First-principles data

## TaWMoP3 in R3, neutral W interstitial, 24-site supercell, all Δμ = 0 relative to the elemental phases
r²SCAN results
defect formation energy: 8.24 eV

## La2Mn4RhB4 in Fmmm
GGA-PBEsol results
net moment: 0.52 μB per atom

## La2H5 in I41/amd, (1 1 0) facet, thickness t = 3.9 Å
HSE results
remark: doubtful: it includes the strain energy of another functional's geometry
surface energy: 0.78 J/m²

## InGa2NAs2 in P1
HSE results
calculated band gap: 0.00 eV